Calculated properties

TiCrOs6B16 [#187] by DFT (r2SCAN) → magnetic moment per atom 0.00 μ_B/atom
ordered Ga0.4Al0.6 [#166] by revTPSS → magnetic moment per atom 0.00 μ_B/atom